DFT results

1. ZrTiGe2O8 [No. 71], at 10 GPa: r2SCAN lowest q = 0 optical phonon frequency ν_opt (minus sign if imaginary) 24.50 cm-1
2. MnCo2CuN [P4/mmm]: HSE06 magnetic moment 1.5 Bohr magnetons per atom
3. lanthanum yttrium copper sulfide (LaYCu2S4) [No. 164], -0.75% biaxial strain in the (11-20) plane: r2SCAN (remark: without LO-TO splitting) ω_max(Γ) 442 cm-1
4. CaMgLa2 [Pmm2]: LDA V/N 31 A^3/atom
5. hafnium gallium carbide (Hf5Ga2C3) [No. 166], at 4 GPa: r2SCAN D(E) averaged from about 0.2 eV below to about 0.2 eV above E_F 0.216 states/eV per atom
6. intermetallic BaSrPdZn [No. 160]: r2SCAN phonon contribution to the basal-plane electrical resistivity at 300 K 30.79 uOhm cm, phonon contribution to the c-axis resistivity at 300 K 33.25 uOhm cm, electron-phonon mass enhancement parameter λ 0.201, conduction-electron mean free path at 300 K 10.45 nm
7. GaAl4As4Sb [No. 119]: PBEsol (remark: doubtful) orientationally averaged electronic relative permittivity ε_r,∞ 11.09, directionally averaged lattice thermal conductivity κ_L at 300 K 27.14 W m-1 K-1, lattice thermal conductivity perpendicular to the c axis at 300 K 31.54 W m-1 K-1, average lattice thermal conductivity of the isotopically pure crystal at 300 K 27.43 W m-1 K-1, long-wavelength index of refraction (isotropic average) 3.330
8. lead tin sulfide (Pb3SnS4) [No. 12], +1.5% biaxial strain in the (001) plane, other dimensions held: PBEsol (remark: doubtful: differences from other cells or methods may come from unequal k-meshes, smearings or other settings) lowest q = 0 optical phonon frequency ν_opt (minus sign if imaginary) -29.24 cm-1
9. titanium zinc nitride (Ti2ZnN) [No. 194], -1% biaxial strain in the (0001) plane: PET-MAD-S 1.6 (machine-learned potential) V/N 13 A^3/atom
10. iron gallium carbide (Fe2GaC) [No. 12]: PBEsol (remark: not the ground state; doubtful: it relaxed to a cell whose proportions differ from the given one's by over 8%) D(E) averaged from about 0.2 eV below to about 0.2 eV above E_F 0.707 states/eV per atom, average band velocity magnitude at E_F 1.699 10⁵ m/s, spin polarisation near the Fermi level -24.54 %, Voigt–Reuss–Hill shear modulus 58.32 GPa, isotropic Young's modulus in the Voigt–Reuss–Hill (VRH) scheme 159.5 GPa, single-crystal elastic constant C11 274.3 GPa
11. intermetallic CoRh [No. 38]: PBEsol+DMFT long-time d-shell moment in the paramagnet (maximum over sites) 0.841 μB, largest instantaneous d-shell moment m_inst 1.683 μB, mass enhancement factor 1.896
12. BaTa2As2O11 [No. 166]: r2SCAN (remark: doubtful) orientationally averaged effective hole mass (harmonic average) 1.574 mₑ
13. intermetallic Mg2NiAu4 [No. 139]: optB86b-vdW D(E) averaged from about 0.2 eV below to about 0.2 eV above E_F 0.335 states/eV per atom
14. copper aluminum germanide (CuAl6Ge2) [No. 189]: PET-OMAD-S (machine-learned potential) formation energy 0.0 eV atom⁻¹
15. BiGaO3 [Cm]: r2SCANh+SOC calculated E_g (direct) 3.774 eV
16. Cs2NaLiSe2 [P-4m2]: PET-MAD-S 1.6 (machine-learned potential) lowest q = 0 optical phonon frequency ν_opt (minus sign if imaginary) 48.23 cm-1